Calculated properties

Formula	Symmetry	Method	Result
Zn<sub>3</sub>Cs<sub>2</sub>GeP<sub>4</sub>	C222, #21	r2SCAN+rVV10 shifted to the HSE06 gap	refractive index n along [100] at λ = 589 nm 3.26; refractive index along the b axis at 589 nm 2.76; refractive index n<sub>c</sub> at 589 nm 3.27
Bi2ZnO6	P-31m	r2SCAN shifted to the HSE06 gap	real part of the refractive index at 589 nm with the electric field perpendicular to c 2.57; refractive index n<sub>c</sub> at 589 nm 2.22